Simulation summary

CdI2-type hafnium disulfide, Na(Hf) center / r2SCAN+rVV10 with HSE06 band edges + a polaron self-interaction correction (remark: may be too deep) / E(2-/3-) - E_VBM 0.53 eV / E_CBM - E(2-/3-) 1.32 eV
diamond cubic silicon in Fd-3m, cubic, Bi(Si)-Si(i), most stable geometry for each charge state / r2SCAN meta-GGA / E(1+/0) - E_VBM 0.43 eV / dε(+1/0)/dP, referenced to the VBM 9 meV/GPa / rate of change with pressure of EC − ET for the (+1/0) level -26 meV/GPa
MgZn7Se8 in F-43m, interstitial Mn, an ordered alloy / HSE06 hybrid DFT (remark: a lower state may be missing; less sure for a partly filled d or f shell; the host's gap may be too narrow; this method missed its lab check) / E(2+/1+) - E_VBM 2.03 eV / E_CBM - E(2+/1+) 0.46 eV
4H-SiC in P63mc, vacancy of C next to interstitial H, on the hexagonal site of C, net spin 0 μB at charge +3 and 1 μB at charge +2, in a metastable form at charge +3 / HSE06 hybrid DFT (remark: one charge is never the lowest (negative U)) / E(3+/2+) - E_VBM 0.86 eV / E_CBM - E(3+/2+) 2.28 eV
bixbyite scandium oxide, Mg(Sc) center, Sc site in a shell of 6 O, mean radius 2.12 Å, charge states 0 and -1 with net moments of 1 μB and 0 μB respectively, the 0 state being metastable / DD-r2SCAN (remark: the same atoms are lower as another defect; the host itself traps this carrier about as well) / E(0/1-) - E_VBM 1.16 eV / E_CBM - E(0/1-) 5.55 eV
Co_i in amorphous MgSiO3, averaged over cells with only the lowest-energy site of each counted / r2SCAN+rVV10 on r2SCAN geometries (remark: not checked against measurements; a learned potential made the glass) / E(2+/1+) - E_VBM 1.97 eV / E(1+/1-) - E_VBM 3.48 eV
an extra Sc atom in organosilicate glass (SiCOH) with one methyl group to three Si, mean over cells' lowest sites / r2SCAN+rVV10 on r2SCAN geometries (remark: not checked against measurements; the glass is a bond-switching model) / E(2+/1+) - E_VBM 2.04 eV / E(1+/0) - E_VBM 4.60 eV
H_ad–Y_W complex, free-standing 2H-phase WS2 single layer / rev-vdW-DF2 (remark: the same atoms are lower as another defect; such values missed their lab check) / E(1+/0) - E_VBM -0.19 eV / E_CBM - E(1+/0) 2.05 eV / CTL (+1/0) w.r.t. vacuum -6.12 eV / E(0/1-) - E_VBM 0.81 eV / E_CBM - E(0/1-) 1.05 eV / CTL (0/-1) w.r.t. vacuum -5.12 eV